DFT results

Calculations on SnCdSr2S4 (space group Pm) with DFT-r2SCAN yield a total magnetic moment per atom of 0.00 Bohr magnetons per atom.